DFT results

formula & case & method & remark & infrared intensity (per cell, field normal to the surface) [km/mol] \\
\hline
clean Si(001)-2×1 & band of the symmetric Si-Cl stretch of Cl bonded to Si (mixed with the skeletal bend at SiH bonded to C and two Cl; one mode per cell) at the reacting site after the step SiH2Cl2(g) → SiHCl2* + H* (at the two atoms of one dimer (bare Si and bare C)), 2.4 nm² cell & PBEsol & not checked against measurements; the product may have lower forms & 14 \\